DFT results

| Formula | Case | Method | Remark | Infrared intensity I⊥ (per cell, field perpendicular to the surface plane) [km/mol] |
|---|---|---|---|---|
| α-cristobalite SiO2(101) with 4.9 single silanols per nm² | band of the O-H stretch of hydrogen-bonded OH bonded to Si (the lower in wavenumber of 2 such; one mode per cell) at the reacting site before the step O-Ru(C5H5)(CO)2* + H2O → O-Ru(OH)(CO)2* + CpH (earlier: RuCpEt(CO)2 binds at O-H and loses Et as C2H6), 1.6 nm² cell | r²SCAN+rVV10 | not checked against measurements | 23 |